Simulation summary

freestanding HfO2 membrane with (010) faces and 6 cation layers, derived from the polar oIII polymorph (Pca2_1), polar axis c, 2×1 cell, bare, doped with 1 Si for Hf per 53 Å² cell, dopants in the second cation layer at the face with the higher vacuum level before doping
functional: r2SCAN+rVV10
remark: not checked against measurements
dissolution energy of SiO2 (α-cristobalite) with formation of monoclinic HfO2: 0.570 eV per Si
change in vacuum level difference upon doping (initially higher-E_vac face minus initially lower-E_vac face): -0.28 eV